compound	system	theory	remark	result
reaction cyclo[C(CH2CH3)CH2CH2CHCH]* → EtCpH* + H* on Si-terminated NiSi2(111)	EtCpH: 1-ethylcyclopentadiene	harmonic transition-state theory on RPBE//rev-vdW-DF2	the barrier may be too low, as DFT didn't follow the whole path	log10(k<sub>1</sub>/s⁻¹), forward step, T = 200 °C -0.3; log10(k<sub>1</sub>/s⁻¹), forward step, T = 300 °C 1.9; log10(k<sub>1</sub>/s⁻¹), forward step, T = 400 °C 3.6; common logarithm of the rate constant of the back reaction in s⁻¹ per site, at 300 °C and unit coverages 5.7
amorphous Al2O3 with 7.2 OH per nm²	inhibitor layer of pyridine (bound by pyridine → pyridine*), 1.11 nm² cell	optB88-vdW//r²SCAN+rVV10	r2SCAN+rVV10 missed its lab check on layers' densities and losses; one more molecule would fit; one patch of a glass that a learned potential made; the slab has a lower form	saturation coverage, until sites run out or further molecules gain over 0.5 eV less than the first 0.9 molecules per nm²
GaAs (F-43m) with Ge on 3.12% of the Ga sites (6.9×10²⁰ cm⁻³)	periodic array of neutral dopants, at the undoped r2SCAN lattice, no spin-orbit coupling	LAK on r²SCAN geometries	not checked against measurements; the sampled k-points may miss some valleys	height of the Fermi level above the conduction band bottom in the undoped crystal with the same free-electron density and a uniform neutralising background 0.592 eV
wurtzite GaN with Sc on 25% of the cation sites	(0001) film at +1% biaxial strain, one quasi-random Ga36Sc12N48 cell, uniform polarization reversal through the layered hexagonal structure	r2SCAN meta-GGA	the same calculation in r2SCAN+rVV10 missed its lab check; real films switch at far lower fields	forward intrinsic coercive field (maximum-slope estimate from the switching path) 27.0 MV/cm; intrinsic coercive field from max. dE/dP along the path, backward switching 27.1 MV/cm
a-SiO<sub>2</sub> (4.1 OH/nm²)	C atom (in C4H11OSi; bonded to 2 H, O and C) of the adsorbed product of the step O-H* + SiMe3(OEt) → O-SiMe2(OEt)* + CH4, at a coverage of 0.69/nm²	r²SCAN ΔSCF on r²SCAN+rVV10 geometries	not checked against measurements; one small patch, and a learned potential made the glass; the surface is metastable, as it has a lower form; the product may have lower forms	core-level C 1s binding-energy shift (relative to C bonded to 2 H, O and C in gaseous SiMe3(OEt)) 0.02 eV; initial-state part of the C 1s shift (relative to C bonded to 2 H, O and C in gaseous SiMe3(OEt)) 0.76 eV; final-state (screening) part of the C 1s shift (relative to C bonded to 2 H, O and C in gaseous SiMe3(OEt)) -0.74 eV
gaseous SnCl3(StBu)	name: (tert-butanethiolato)trichlorotin	ωB97M-V//ωB97X-D3(BJ)	-	contribution of chlorine 3p atomic orbitals to the molecular orbital holding the excess electron in the relaxed anion 38 %; contribution of tin 5s atomic orbitals to the molecular orbital holding the excess electron in the relaxed anion 31 %; contribution of tin 5p atomic orbitals to the molecular orbital holding the excess electron in the relaxed anion 16 %; contribution of sulfur 3p atomic orbitals to the molecular orbital holding the excess electron in the relaxed anion 10 %; root-mean-square orbital radius r<sub>rms</sub> of the excess electron (relaxed anion) 2.4 Å
P substituting for one Al atom at a depth of 2.1 Å in Al/Ni-terminated NiAl(110)	-	rev-vdW-DF2	-	h_P above the clean-surface top atomic plane -2.14 Å; Δr(P) relative to the lattice site 0.01 Å; nearest-neighbor P–Ni distance 2.27 Å; Bader effective charge of P -0.37 e; maximum host-atom displacement 0.15 Å
an isolated pair of neutral Ni and Ta atoms	lowest electronic state found, relative to the separate atoms	scalar-relativistic PBE0	not checked against measurements; lacks spin-orbit coupling, which matters here	two-body interaction energy at 1.6 Å separation 3.540 eV; two-body interaction energy at 1.8 Å separation -0.430 eV; two-body interaction energy at 2 Å separation -1.717 eV
amorphous InGaZnO4	Ga atom (bonded to 4 O; 3.57 Å from the defect) at interstitial H (charge +1; as a hydroxyl; nearest metals Ga at 2.4 Å, Ga at 2.6 Å, In at 2.7 Å, In at 2.8 Å and In at 2.8 Å)	HSE06 on r²SCAN geometries	such values missed their lab check; a learned potential made the glass	⁷¹Ga NMR quadrupolar coupling parameter C_Q -15.7 MHz
a-InZnO (In:Zn = 1:2)	In atom (neighbours O at 2.06, 2.07, 2.08 and 2.09 Å; H at 1.96 Å; nearest metal Zn at 2.85 Å; 1.96 Å from the defect) at interstitial H (charge 0; as H on metal; nearest metals Zn at 1.7 Å, In at 2.0 Å, Zn at 2.3 Å, In at 2.8 Å and In at 2.9 Å)	HSE06 on r²SCAN geometries	a learned potential made the glass; the structure isn't a minimum in HSE06; this method's Ga and In couplings were 30 to 70% too small in two measured radicals; the isotropic part lacks core polarization; this form is never the stable one in HSE06	isotropic ¹¹⁵In HFCC -295 MHz; ¹¹⁵In A-tensor principal value (smallest by absolute value) -258 MHz; A<sub>mid</sub>(¹¹⁵In) (hyperfine principal value of intermediate magnitude) -308 MHz; ¹¹⁵In hyperfine coupling tensor principal component (largest in magnitude) -321 MHz
amorphous In-Ga-Zn oxide (In:Ga:Zn = 2:2:1)	O atom (of a hydroxyl; neighbours Ga at 1.92 Å (which has 5 O), Zn at 2.00 Å (4 O); H at 0.995 Å; 1.0 Å from the defect) at interstitial H (charge +1; as a hydroxyl; nearest metals Ga at 2.3 Å, Zn at 2.5 Å, Zn at 2.9 Å, In at 3.0 Å and In at 3.1 Å)	HSE06 on r²SCAN geometries	such values missed their lab check; a learned potential made the glass	NQCC C_Q for ¹⁷O 6.02 MHz; EFG tensor asymmetry 0.39
a single Al adatom on Pd(111)	-	RPBE	the same calculation in r2SCAN+rVV10 missed its lab check on metal adatoms; the slab's magnetism may be an artefact	energy of adsorption from the free atom (negative for stable adsorption) -4.233 eV
single Ru_Si defect in the first atomic layer of Co/Si-terminated CoSi(100)	-	BEEF-vdW on rescaled rev-vdW-DF2 geometries	the same calculation in rev-vdW-DF2 missed its lab check on pure metals	segregation energy relative to the equivalent site 4.4 Å below the surface (negative if this site is favored) -0.59 eV
clean GaAs(001) β2(2×4)	reaction In(CH3)3(g) → In(CH3)2* + CH3* (dissociative adsorption; In(CH3)2 goes to the As atom and CH3 to the Ga atom) at a threefold atom at the trench's edge and the dimer atom that it bears (bare Ga and bare As), in-plane supercell area 2.55 nm²	r²SCAN+rVV10	this method missed its lab check on barriers; no saddle was found; the barrier from the intact adsorbed state is unknown	E<sub>a</sub> from the start of the path 0.00 eV
PH<sub>3</sub> on Ge(100)-(2×1) with each dimer atom capped by a single Cl	undissociated, 0.78 molecules/nm²	r²SCAN+rVV10	not checked against measurements	E<sub>ad</sub> (negative values indicate attraction to the surface) -0.15 eV
Nb(CH<sub>3</sub>)Cl<sub>2</sub>(a) → Nb(CH<sub>3</sub>)Cl(a) + Cl(a) on the Si-terminated (10-12) face of NbSi<sub>2</sub>	-	harmonic transition-state theory on rev-vdW-DF2	this method missed its lab check on barriers; the surface itself rearranges	log10(k<sub>1</sub>/s⁻¹), forward step, T = 200 °C 7.5; log10(k<sub>1</sub>/s⁻¹), forward step, T = 300 °C 8.5; log10(k<sub>1</sub>/s⁻¹), forward step, T = 400 °C 9.2
a-Ta<sub>2</sub>O<sub>5</sub> (4.7 OH/nm²)	reaction SiMe2(NMe2)2 → SiC6H18N2(H)* (in which the surface's O-H bond parts, with what it took from the surface in brackets; SiMe2(NMe2)2 = bis(dimethylamino)dimethylsilane), 1.27 nm² surface unit cell, gas-phase pressure of 10 Pa	transition-state theory on rev-vdW-DF2//r²SCAN+rVV10	this method missed its lab check on sticking probabilities; no saddle was found; one patch of a glass that a learned potential made; the product can fall back, so it assumes a further step that takes 1 s; the slab has a lower form	log10 of the net turnover frequency in s⁻¹ at 150 °C, neglecting competing reactions 0.4; log10 of the net turnover frequency in s⁻¹ at 250 °C, neglecting competing reactions -2.5; log10 of the net turnover frequency in s⁻¹ at 350 °C, neglecting competing reactions -4.5; log10 of the net turnover frequency in s⁻¹ at 450 °C, neglecting competing reactions -5.9
the reaction MoOCl4* → MoOCl3* + Cl* on Mo(110) precovered with 5.3 Cl per nm²	1.12 nm² cell	rev-vdW-DF2	this method puts whole depositions too far uphill; the layer rearranges into a higher form than its reference, and a lower one may exist; it may split as it lands	surface reaction energy ΔE, each adsorbate in its own cell -0.51 eV
aqueous-phase scission of the germanium–oxygen bond in Ge(OH)<sub>3</sub>-OGe(OH)<sub>3</sub> (a molecular model for GeO<sub>2</sub>) by the F⁻ ion	3 additional explicit water molecules, 1 M etchant, associative mechanism	ωB97M-V/SMD//B3LYP-D4	this method missed its lab check	Gibbs free energy of activation ΔG‡ at 25 °C for the greatest climb from the reactants or any previously reached minimum 59.9 kJ mol⁻¹; log10 of the pseudo-first-order Eyring rate constant per bond in s⁻¹ at 25 °C and 1 mol/L etchant 2.3; log_10 of the per-bond second-order Eyring rate constant (M⁻¹ s⁻¹) at 25 °C in the dilute limit 4.0
a shorted capacitor of polar (Pca21) Hf0.5Zr0.5O2 (001) between W(110) electrodes	8 cation planes thick, ordered alloy, bcc W strained to fit the film, abrupt single-domain model, polarization counted from cubic fluorite, with Nb in place of all the outermost cations and 1/2 O added for each outermost cation at its top interface, polarized away from the top interface	PBEsol on r²SCAN+rVV10 geometries	not checked against measurements	out-of-plane E-field in the film (negative if depolarizing) 0.9 MV/cm
reactant complex of the gas-phase reaction Al(CH3CH(CH3)O)(CH3)2 + Si(OCH3)(OSiH3)3 → Al(CH3O)(CH3)2 + Si(OSiH3)3(OCH(CH3)2)	singlet; second reactant: a molecular model of a methoxy group; surface modeled: silica	PBE0-D3(BJ)//ωB97X-D3(BJ)	not checked against measurements	enthalpy relative to the separated reactants at 298 K -96.1 kJ mol⁻¹
pristine CoSi<sub>2</sub>(111) terminated by a complete Si–Co–Si triple layer	O atom (bonded to C; one of 5 alike) of intact adsorbed Mo(CO)6, at a coverage of 0.91/nm²	RPBE ΔSCF on r²SCAN+rVV10 geometries	not checked against measurements; at best metastable, as a reacted form is lower	O 1s binding energy plus the adsorbate-free surface's work function, minus the 1s binding energy of O bonded to C in gaseous hexacarbonylmolybdenum -1.30 eV
4H-CSi	C-site Sc (Sc<sub>C</sub>), 4H phase, off-center Sc_C(h) in the +1 charge state, akin to a vacancy-interstitial complex, without electron-phonon scattering, orientationally averaged	PBEsol (partly with r²SCAN force constants) + T-matrix and Boltzmann transport	the same calculation in r2SCAN missed its lab check on dopants that give free carriers; the defect's scattering is probably a little low; from a small supercell, whose images affect the defect strongly	κ<sub>L</sub> at 300 K with 1 × 10¹⁷ defects/cm³ 424 W/mK; κ<sub>lat</sub>(300 K) at a defect concentration of 1×10¹⁸ cm⁻³ 409 W/mK; 300 K lattice thermal conductivity at a defect density of 1E19 cm-3 321 W/mK; κ<sub>L</sub> at 300 K with 1 × 10²⁰ defects/cm³ 164 W/mK
electron-impact dissociative attachment of HfOF gas forming HfF and O⁻	-	ωB97M-V//ωB97X-D3(BJ)	not checked against measurements	thermodynamic threshold (T = 0 K) 5.58 eV
a-HfO<sub>2</sub> (6.7 OH/nm²)	(cyclopentadienyl)tris(dimethylamido)hafnium adsorbed on a full inhibitor layer of hexafluoroacetylacetone (enol) (bound by Hhfac + OH* → C5HO2F6* + H2O; 2.5 per nm²), less one molecule per cell,, in-plane cell area 1.19 nm²	transition-state theory on optB88-vdW//r²SCAN+rVV10	not checked against measurements; one patch of a glass that a learned potential made; the reference layer relaxed to a lower form; with estimated vibrations	molecular desorption activation energy from the local Arrhenius slope at 250 °C 1.21 eV; base-10 logarithm of the rate constant for desorption of the intact molecule in s⁻¹ at 150 °C 4.7; base-10 logarithm of the rate constant for desorption of the intact molecule in s⁻¹ at 250 °C 7.5; base-10 logarithm of the rate constant for desorption of the intact molecule in s⁻¹ at 350 °C 9.3
Pd substitutional at the Se site of freestanding single-layer 2H-MoSe<sub>2</sub>	-	r²SCAN+rVV10	not checked against measurements	formation energy when neutral (from fcc Pd and solid Se) 2.69 eV
a-In–Ga–Zn–O with cation ratio In:Ga:Zn = 10:1:1	O atom (bonded to 2 In and 1 Ga; 2.86 Å from the defect) at an O vacancy holding two H (charge 0; as two H on metals; the missing O was bonded to 3 In; nearest metals In at 1.7 Å, In at 2.3 Å, In at 2.3 Å, In at 3.1 Å and In at 3.6 Å)	HSE06 on r²SCAN geometries	such values missed their lab check; a learned potential made the glass	NQCC C_Q for ¹⁷O 5.51 MHz
La–Al co-doped polar o-phase Hf<sub>0.5</sub>Zr<sub>0.5</sub>O<sub>2</sub> (Pca2_1) with La on 6.25% and Al on 6.25% of cation sites, compensated by vacancies on 3.12% of O sites	relaxed lattice parameters and positions (zero stress), one Hf<sub>14</sub>Zr<sub>14</sub>La<sub>2</sub>Al<sub>2</sub>O<sub>62</sub> SQS, no configurational averaging	DFT (PBEsol)	not checked against measurements; the polar phase is strongly distorted	average high-frequency dielectric constant ε<sub>∞</sub> 5.14
bare Ru(0001)	reaction OMe* → O* + CH3* (ligand's decomposition on a metal; following MeOH → OMe* + H), 1.01 nm² cell	transition-state theory on r²SCAN+rVV10	-	log10(k/s⁻¹) at 100 °C -4.2; log10(k/s⁻¹) at 200 °C -0.5; log10(k/s⁻¹) at 300 °C 1.9; log10(k/s⁻¹) at 400 °C 3.5
pre-reaction complex of the gas-phase ligand exchange InCl<sub>3</sub> + Zn(C<sub>2</sub>H<sub>5</sub>)<sub>2</sub> → In(C<sub>2</sub>H<sub>5</sub>)Cl<sub>2</sub> + Zn(C<sub>2</sub>H<sub>5</sub>)Cl	spin singlet	ωB97M-V//ωB97X-D3(BJ)	not checked against measurements	enthalpy relative to the separated reactants at 298 K -38.8 kJ mol⁻¹
the reaction Al(CH3)3Cl* → Al(CH3)3* + Cl* on Al-terminated Al3Ta(110)	-	harmonic transition-state theory on optB88-vdW//rev-vdW-DF2	the same calculation in rev-vdW-DF2 missed its lab check on barriers; only an estimate, as no saddle converged	log10(k<sub>1</sub>/s⁻¹), forward step, T = 200 °C 9.7; log10(k<sub>1</sub>/s⁻¹), forward step, T = 300 °C 10.3; log10(k<sub>1</sub>/s⁻¹), forward step, T = 400 °C 10.8; common logarithm of the rate constant of the back reaction in s⁻¹ per site, at 300 °C and unit coverages 9.6
amorphous In-Ga oxide (In:Ga = 3:1)	Ga atom (neighbours O at 1.85, 1.86 and 1.92 Å; H at 1.57 Å; nearest metal In at 3.15 Å; 1.57 Å from the defect) at an O vacancy holding one H (charge +1; as H on metal; the missing O was bonded to 2 In and 1 Ga; nearest metals Ga at 1.8 Å, In at 2.6 Å, In at 2.6 Å, Ga at 2.9 Å and In at 3.6 Å)	r2SCAN meta-GGA	not checked against measurements; a learned potential made the glass; without the cell's charged background, about 0.2 eV higher per unit of positive charge; with the core hole its sign may differ	Ga 1s binding energy shift in the initial-state approximation, relative to the Ga mean in the pristine film 0.40 eV; initial-state ΔBE(Ga 1s) vs. the same atom without the defect 0.33 eV